Computed values

We ran r²SCAN on CuMg₂InSe₄ (I4̄2m) and found that its shear modulus is 20 GPa and its Young's modulus is 53 GPa.
When BiCuTe2 (P3m1) is calculated with r²SCAN, the shear modulus is 22 GPa and the Young's modulus is 58 GPa.
When ZrTa₂N (P4/nmm) is calculated with r²SCAN, the shear modulus is 82 GPa and the Young's modulus is 219 GPa.
We ran GGA-PBEsol on Cu₂Ni₃Se₈ (C2/m) and found that its shear modulus is 25 GPa and its Young's modulus is 67 GPa.